Computed values

DFT-LDA predicts that the (100) surface of Pd3Ag8 in C2/m (8.6 Å film) has a density of states within about 0.2 eV of the Fermi level of 0.270 states/eV per atom.
DFT-LDA gives a (11-20) slab of InSnSb in P63mc (8.5 Å film) a density of states within about 0.2 eV of the Fermi level of 0.331 states/eV per atom.
r2SCAN+SOC predicts that the (110) surface of PdSn in Pnma (8.3 Å film) has a density of states within about 0.2 eV of the Fermi level of 0.444 states/eV per atom.
DFT-LDA predicts that a nanosheet of Ti3Te2 in I4/mmm (1 layer) has a density of states within about 0.2 eV of the Fermi level of 0.879 states/eV per atom.
vdW-DF-cx predicts that Ni2AgCuAl6 in P3m1 has a density of states within about 0.2 eV of the Fermi level of 0.201 states/eV per atom.
r2SCAN+SOC gives a (101) slab of Ti5AlPb2 in I4/mcm (9.3 Å film) a density of states within about 0.2 eV of the Fermi level of 1.216 states/eV per atom.
HSE12s predicts that the (100) surface of Ta3Pd in Cmmm (3.4 Å film) has a density of states within about 0.2 eV of the Fermi level of 0.828 states/eV per atom.
r2SCAN meta-GGA predicts that a (101) slab of Ti5Ru4Zn in P4/mmm (9.0 Å film) has a density of states within about 0.2 eV of the Fermi level of 0.536 states/eV per atom.